DFT results

| Crystal | Space group | System | Functional | Remark | Result | experiment |
|---|---|---|---|---|---|---|
| orthorhombic KS<sub>3</sub>Ta | #36 | - | r2SCAN meta-GGA | - | mass density 3.75 g/cc; formation energy with respect to competing phases -22 meV/atom; crystal binding energy relative to isolated atoms 4.85 eV/atom | - |
| orthorhombic LiPoTl | #62 | - | r2SCAN+rVV10 | - | volume 28.6 Å^3/atom | - |
| triclinic Mg<sub>7</sub>S<sub>10</sub>Y<sub>2</sub> | #2 | - | r2SCAN, on the structure from HSE06, of the electrons alone, at long wavelengths | - | n<sub>r2SCAN</sub> 2.285; optical birefringence from the r2SCAN functional 0.048 | - |
| orthorhombic PtSeSn | #29 | - | DFT (PBE) | - | calculated bandgap 0.14 eV | - |
| BiNbO4 | Cc | - | DFT (PBE) | - | ΔE<sub>f</sub> -2.10 eV/atom | - |
| Cs3CoF6 | I4/m | element: Co | PBEsol+U+V | - | mean linear-response U 5.68 eV; linear-response inter-site V averaged over the ligands 1.71 eV; d character of the VBM (PBEsol+U+V) 20 % | - |
| Ba4PdH2F6 | I4/mmm | - | G0W0@HSE06 | - | smallest direct quasiparticle gap from G0W0 on top of HSE06 3.09 eV; E<sub>g</sub>^dir − E<sub>g</sub> (HSE06+G0W0) 0.47 eV | - |
| cubic F<sub>3</sub>NbTl | #221 | - | r2SCAN meta-GGA | - | maximum magnetic moment on an individual atom 1.46 μ_B; spontaneous magnetization 0.00 T; magnitude of the spin polarization at the Fermi level 0.0 %; FM stabilisation energy against the most favourable competing order -13 meV per magnetic atom | - |
| rhombohedral CdCrF<sub>6</sub> | #148 | - | r2SCAN+U | - | mass density 4.34 g/cc; formation energy with respect to competing phases -33 meV/atom | - |
| orthorhombic HfPd | #63 | - | DFT (PBE) | - | volume 18.8 Å^3/atom | - |
| gamma-FeLiO<sub>2</sub> | - | - | PBE+U | - | maximum magnetic moment on an individual atom 3.86 μ_B; spontaneous magnetization 0.00 T; FM stabilisation energy against the most favourable competing order -226 meV per magnetic atom | ordered moment = 4.5 μB (tetragonal, for Fe, 77 K) |
| orthorhombic Na<sub>4</sub>P<sub>2</sub>Se<sub>6</sub> | #64 | - | the Wannier-Mott model (on r2SCAN's masses and permittivity) | by the Wannier-Mott model | calculated exciton binding energy included in the optical gap 0.20 eV | - |